Simulation summary

Q: What does DD-PBE0 on HSE06 geometries give for a defect pair of a calcium atom occupying an aluminum lattice site and a copper interstitial in α-alumina (#167) (charge -1, spin 1/2, about C3 symmetry, nucleus: O with 4 Al at 1.80 to 2.00 Å, 4.42 Å from the atom with the most spin, mean of 3 alike) (remark: this charge is never the stable one)?
A: The Fermi contact hyperfine coupling a_iso of ¹⁷O is -9.06 MHz, the electron–nuclear dipolar coupling constant T for ¹⁷O (A∥ = A_iso + 2T) is -0.59 MHz and the Voronoi spin population of the atom is 0.004 electrons.

Task: estimate the hybrid DFT (HSE06) result for a defect pair of a sulfur atom occupying an oxygen lattice site and a titanium atom occupying a hafnium lattice site in m-hafnium oxide (charge -2, spin 1, on the O site with 3 Hf at a mean 2.08 Å, about C1 symmetry, nucleus: O with 2 Hf at 1.99 to 2.03 Å and 1 Ti at 2.19 Å, 2.19 Å from the atom with the most spin).
Answer: Fermi contact hyperfine coupling a_iso of ¹⁷O 2.08 MHz, electron–nuclear dipolar coupling constant T for ¹⁷O (A∥ = A_iso + 2T) -0.55 MHz, ¹⁷O quadrupole coupling constant 1.20 MHz, ηQ 0.62, Voronoi spin population of the atom 0.034 electrons and integrated s spin density inside the atomic PAW sphere -0.001 electrons

Task: estimate the PBEsol on HSE06 geometries result for a lead atom occupying a zirconium lattice site in m-zirconia (charge +1, spin 1/2, about C1 symmetry, nucleus: O with 2 Zr at 2.07 to 2.18 Å and 1 Pb at 2.11 Å, 3.03 Å from the atom with the most spin).
Answer: Fermi contact hyperfine coupling a_iso of ¹⁷O -1.09 MHz, electron–nuclear dipolar coupling constant T for ¹⁷O (A∥ = A_iso + 2T) -4.28 MHz, ¹⁷O quadrupole coupling constant -4.78 MHz and Voronoi spin population of the atom 0.024 electrons

Q: What does r2SCAN on HSE06 geometries give for a defect pair of an arsenic atom occupying a silicon lattice site and a hafnium atom occupying a silicon lattice site in α-quartz silica (#154) (charge 0, spin 1/2, about C1 symmetry, nucleus: O with 1 Si at 1.62 Å and 1 As at 1.79 Å, 1.79 Å from the atom with the most spin) (remark: this charge is never the stable one; in a test radical the isotropic part was over 25% off the all-electron value)?
A: The Fermi contact hyperfine coupling a_iso of ¹⁷O is -143 MHz and the electron–nuclear dipolar coupling constant T for ¹⁷O (A∥ = A_iso + 2T) is -32.1 MHz.